Simulation summary

orthorhombic ScTaO$_{4}$ (scandium orthotantalate) in Cmc2$_{1}$
functional: PBEsol
remark: doubtful
direction-averaged hole mass m$_{h}$ (harmonic mean): 1.452 mₑ

rhombohedral InAlAs$_{2}$ in R3m, Sn atom occupying an As lattice site ($\mathrm{Sn_{As}}$) (next to 1 Al and 3 In), Sn doping level: 12.5%
functional: r2SCAN
cell parameter a: 4.166 Å
unit cell dimension c: 21.01 Å
avg. dopant–NN distance (4 neighbors): 2.674 Å
ΔV$_{atom}$/V$_{atom}$: 2.975 %